cubic perovskite CsCdBr3 (space group Pm-3m), temperature: 600, bands: hse06, doping: 21 by Boltzmann transport at a constant relaxation time (r2SCAN's bands fitted to HSE06's, with spin-orbit coupling) → peak power factor with holes at 600 K for 10 fs 50.0 μW/(cm K²), peak power factor with holes at 600 K for 10 fs along the best axis 50.0 μW/(cm K²), ratio of the best axis's peak power factor with holes at 600 K to the worst axis's at that doping 1.0
Ag$_3$PSe$_4$ (space group C2), temperature: 600, bands: hse06, doping: 21 by Boltzmann transport at a constant relaxation time (r2SCAN's bands fitted to HSE06's, with spin-orbit coupling) → peak power factor with holes at 600 K for 10 fs 42.3 μW/(cm K²), peak power factor with holes at 600 K for 10 fs along the best axis 59.7 μW/(cm K²), ratio of the best axis's peak power factor with holes at 600 K to the worst axis's at that doping 2.3
Cu$_2$HgSiS$_4$ (space group I$\bar{4}$), temperature: 600, bands: hse06, doping: 21 by Boltzmann transport at a constant relaxation time (r2SCAN's bands fitted to HSE06's, with spin-orbit coupling) → peak power factor with holes at 600 K for 10 fs 65.9 μW/(cm K²), peak power factor with holes at 600 K for 10 fs along the best axis 68.5 μW/(cm K²), ratio of the best axis's peak power factor with holes at 600 K to the worst axis's at that doping 1.1
mercuric chloride (space group Cmce), temperature: 600, bands: hse06, doping: 21 by Boltzmann transport at a constant relaxation time (r2SCAN's bands fitted to HSE06's, with spin-orbit coupling) → peak power factor with holes at 600 K for 10 fs 40.8 μW/(cm K²), peak power factor with holes at 600 K for 10 fs along the best axis 73.0 μW/(cm K²), ratio of the best axis's peak power factor with holes at 600 K to the worst axis's at that doping 5.0
hexagonal sodium phosphide, temperature: 600, bands: hse06, doping: 21 by Boltzmann transport at a constant relaxation time (r2SCAN's bands fitted to HSE06's, with spin-orbit coupling) → peak power factor with holes at 600 K for 10 fs 45.8 μW/(cm K²), peak power factor with holes at 600 K for 10 fs along the best axis 61.6 μW/(cm K²), ratio of the best axis's peak power factor with holes at 600 K to the worst axis's at that doping 4.3
RuPo$_2$ (space group Pa$\bar{3}$), temperature: 600, bands: hse06, doping: 21 by Boltzmann transport at a constant relaxation time (r2SCAN's bands fitted to HSE06's, with spin-orbit coupling) → peak power factor with holes at 600 K for 10 fs 51.8 μW/(cm K²), peak power factor with holes at 600 K for 10 fs along the best axis 51.8 μW/(cm K²), ratio of the best axis's peak power factor with holes at 600 K to the worst axis's at that doping 1.0
ZnGa$_2$SiN$_4$ (space group I$\bar{4}$), temperature: 600, bands: hse06, doping: 21 by Boltzmann transport at a constant relaxation time (r2SCAN's bands fitted to HSE06's, with spin-orbit coupling) → peak power factor with holes at 600 K for 10 fs 61.7 μW/(cm K²), peak power factor with holes at 600 K for 10 fs along the best axis 74.6 μW/(cm K²), ratio of the best axis's peak power factor with holes at 600 K to the worst axis's at that doping 2.0